Compound	Space group	Theory	Result
Mn3Fe3Si2	R3m	r2SCAN meta-GGA	average volume per atom 11.9 Å³/atom
monoclinic GaAg2Te3	Cc, no. 9	r2SCAN meta-GGA	computed energy band gap 0.00 eV
arsenopyrite-type RuSbTe	P21/c	r2SCAN+rVV10	average volume per atom 22.1 Å³/atom
AgZnInTe3	Cm	r2SCAN meta-GGA	enthalpy of formation -0.43 eV/atom